First-principles data

| crystal | space group | case | functional | result |
|---|---|---|---|---|
| AlYO<sub>3</sub> | P3m1 | - | DD-r2SCANH | calculated lowest direct band-gap energy E<sub>dir</sub> 5.886 eV |
| ordered In<sub>0.5</sub>Ga<sub>0.5</sub>P<sub>0.75</sub>Sb<sub>0.25</sub> | R3m | - | PET-OMAD-S (machine-learned potential) | c<sub>44</sub> 27.86 GPa; Poisson's ratio (Voigt–Reuss–Hill average) 0.286; Vickers hardness (empirical model) 4.706 GPa; longitudinal acoustic velocity (polycrystalline average) 4.608 km s⁻¹; transverse wave speed c<sub>T</sub> in a polycrystalline solid 2.525 km s⁻¹; Debye temperature from elastic wave velocities 287.4 K |
| ordered LiIn<sub>0.5</sub>Ga<sub>0.5</sub>Se<sub>2</sub> | I-4 | +3% uniaxial strain along [001] | r2SCAN+D3(BJ) | mean atomic volume 24.4 Å3/atom |
| YTi<sub>2</sub>S | R3m | on the lattice of Ti2InS | DFT-r2SCAN | mean nearest-neighbor separation 2.485 Å; mean Y-site bond distance (CN = 13) 3.241 Å |
| LiSbS | C2/m | at 3 GPa | DFT-r2SCAN | electronic density of states near the Fermi level (within about 0.2 eV) 0.043 states/eV per atom |
| ordered In<sub>0.2</sub>Ga<sub>0.8</sub>P<sub>0.8</sub>Sb<sub>0.2</sub> | R3m | - | PET-MAD-S 1.6 (machine-learned potential) | formation energy from the elements -0.39 eV/atom |
| NiNb<sub>2</sub> | I4/mcm | +0.8% biaxial strain in the (100) plane | DFT-r2SCAN | length of lattice vector c 4.896 Å; theoretical density 8.625 g/cc; mean nearest-neighbor separation 2.569 Å; shortest bond length from Ni to its first coordination sphere 2.448 Å; first-shell Ni bond distance (max.) 2.646 Å; out-of-plane strain ε<sub>⊥</sub> for the (100) orientation -0.851 % |
| ZrSrN<sub>2</sub> | P4/nmm | on the lattice of SrTiN2 | HSEsol | calculated VBM–CBM gap 1.98 eV |